{"formula": "ZnK4Sb2", "sg": "R-3m, #166", "xc": "r2SCAN+D4", "calculated minimum direct energy gap [eV]": 1.369}
{"formula": "SnO (tin monoxide)", "sg": "Pca2_1, #29", "case": "at 2 GPa", "xc": "r2SCAN+rVV10", "calculated minimum direct energy gap [eV]": 2.369, "measured": "SnO (P4/nmm) at ambient pressure: smallest direct gap = 2.27 eV"}